[r2SCAN] CsIBr6 in P-1, started as P1: relative energy E_rel (reference: P-1 structure) = -0.01 meV/atom